Simulation summary

MgZn2O3 [Cmc21], [010], [100] shear strain component = +4.5% by DFT (LDA) → ⟨d_NN⟩ 1.946 Å, minimum distance from O to its nearest neighbors 1.943 Å, longest O–neighbour distance in the first coordination sphere 1.960 Å
cubic perovskite silver tantalate, keeping the KTaO3 lattice by DFT-PBE → ⟨d_NN⟩ 2.181 Å, ⟨d_NN⟩ (Ag site, 12-fold coordination) 2.849 Å